{"formula": "beryllium monoxide", "sg": "P42/mnm", "experimental value": "BeO (P63mc): size of the birefringence = 0.014 (single crystal); BeO (bromellite (wurtzite type), P63mc): refractive index = 1.719 (at 589 nm); BeO (wurtzite, P63mc): electronic permittivity = 2.95", "xc": "LDA", "lowest optical phonon at the zone centre (negative if imaginary) [cm⁻¹]": 181.3, "mean electronic relative permittivity": 3.018, "long-wavelength refractive index (mean over directions)": 1.737, "birefringence (extraordinary less ordinary index)": -0.015}
{"formula": "Sn3S2Se4", "sg": "P-3m1", "case": "+1.5% biaxial strain in the (0001) plane", "xc": "LDA", "remark": "doubtful: it relaxed to a cell whose proportions differ from the given one's by over 8%", "lowest optical phonon at the zone centre (negative if imaginary) [cm⁻¹]": 22.74}
{"formula": "CuAl", "sg": "Pnma", "case": "cell parameters taken from AuAl", "xc": "HSE06", "lowest optical phonon at the zone centre (negative if imaginary) [cm⁻¹]": 45.17}
{"formula": "ordered Hf0.5Ti0.5Ru", "sg": "Fm-3m", "case": "(001) biaxial strain, ε = +2.4%", "xc": "r2SCAN", "lowest optical phonon at the zone centre (negative if imaginary) [cm⁻¹]": 164.0}
{"formula": "HfZr2GeC4", "sg": "P3m1", "xc": "PBEsol", "lowest optical phonon at the zone centre (negative if imaginary) [cm⁻¹]": 51.48}
{"formula": "In2Ga5Sb4As3", "sg": "Cm", "xc": "PBEsol", "lowest optical phonon at the zone centre (negative if imaginary) [cm⁻¹]": 36.10}
{"formula": "TiBr2", "sg": "R3m", "case": "on the lattice of TiCl2", "xc": "optB88-vdW", "lowest optical phonon at the zone centre (negative if imaginary) [cm⁻¹]": 141.7}
{"formula": "Hg3SSe2", "sg": "P3m1", "case": "pressure: 2 GPa", "xc": "r2SCAN", "lowest optical phonon at the zone centre (negative if imaginary) [cm⁻¹]": 13.06}
{"formula": "NbPt2", "sg": "Immm", "case": "+2% uniaxial strain along [010]", "xc": "HSE06", "lowest optical phonon at the zone centre (negative if imaginary) [cm⁻¹]": 103.0}
{"formula": "LiAgPtSn", "sg": "F-43m", "xc": "LDA", "lowest optical phonon at the zone centre (negative if imaginary) [cm⁻¹]": 129.0}
{"formula": "CsYBiH", "sg": "P3m1", "xc": "PET-MAD-S 1.6 (machine-learned potential)", "lowest optical phonon at the zone centre (negative if imaginary) [cm⁻¹]": 43.93}
{"formula": "TiTaNbMo3", "sg": "Cmm2", "xc": "PBEsol", "lowest optical phonon at the zone centre (negative if imaginary) [cm⁻¹]": 57.20, "electron-phonon coupling constant λ": 0.552, "electrons' mean free path at 300 K [nm]": 6.448}